Simulation summary

Compound; Symmetry; Functional; Remark; Maximum zone-center phonon frequency (no LO-TO splitting) [cm-1]
Al2CuInO4; P-6m2, no. 187; MACE-MPA-0 (machine-learned potential); without LO-TO splitting; 723